1. baddeleyite-type HfO₂, Y-N pair (YHf–NO), minimum-energy configuration at every charge state: r2SCAN meta-GGA (remark: not checked against measurements) Ω_rel for q = +3 with EF at the valence-band maximum 14.2 Å^3, V_rel (q = +3, EF = CBM) 16.8 Å^3
2. theta-Al₂O₃, Zr interstitial (Zrᵢ), at the global minimum of its migration energy profile: HSE06 hybrid DFT (remark: a rival form or path lies close; not checked against measurements) Ω_rel for q = +2 with EF at the valence-band maximum 24.8 Å^3, V_rel (q = +2, EF = CBM) 39.3 Å^3
3. 4H-SiC [P6₃mc], pair made of a vanadium-on-Si substitution and a Si antisite on the C site, minimum-energy configuration at every charge state: HSE06 hybrid DFT (remark: not checked against measurements) Ω_rel for q = -1 with EF at the valence-band maximum 18.2 Å^3, V_rel (q = -1, EF = CBM) 17.8 Å^3, change in formation energy per unit tensile biaxial strain in the (001) plane for charge state -1 with the Fermi level at the valence band maximum -551 meV/%, strain derivative of the defect formation energy under uniaxial tension along [100], charge state -1, Fermi level at the VBM -218 meV/%